NbVC2 [P-6m2, hexagonal], at 5 GPa
functional: PBEsol+SOC
density of states within about 0.2 eV of the Fermi level: 0.531 states/eV per atom
mean Fermi velocity: 3.790 10⁵ m/s

PdZr3Hf3Sb2 [P-62m, hexagonal], +4.5% biaxial strain in the (0001) plane
functional: HSE06 hybrid DFT
density of states within about 0.2 eV of the Fermi level: 0.360 states/eV per atom